formula  space group  system  method  remark  formation energy [eV]
PdGeTe  #198  neutral point defect Pd_Ge, 24-atom cell, from the pure elements  PBEsol  -  1.2
ordered In0.25Ga0.75Se0.75S0.25  #160  neutral point defect V_Ga (next to 1 Ga and 3 Se), 32-atom cell, from the pure elements  r²SCAN+rVV10  -  3.2
Mg3AlB8  #191  neutral point defect Al_Mg (site 1 of 2), 48-atom cell, from the pure elements  r²SCAN+D4  doubtful: it includes the strain energy of another functional's geometry  0.1
Sr2Ti2O5  #123  neutral point defect C_i, 36-atom cell, from the pure elements  BEEF-vdW  doubtful: it includes the strain energy of another functional's geometry  1.2
ordered Ga0.4Al0.6N  #160  neutral point defect V_Ga (site 1 of 2), 40-atom cell, from the pure elements  N12  doubtful: it includes the strain energy of another functional's geometry  6.9
Zr5RhZn4  P4/mmm  neutral Zn vacancy (8-fold site), 40-atom cell, from the pure elements  PBEsol  -  1.7
Na4MgSi2Se6  #5  neutral point defect Cu_i, 26-atom cell, from the pure elements  TPSS  doubtful: it includes the strain energy of another functional's geometry  2.6
CaMgIn  P31m  neutral In vacancy (next to 3 Ca and 6 Mg), 27-atom cell, from the pure elements  PBEsol  -  1.3